With DFT (PBEsol), we obtain for RbF2 (I4/mmm) (+3% [100] uniaxial strain, lateral dimensions fixed) a softest optical mode frequency at q = 0 (negative if unstable) of 76.51 cm⁻¹.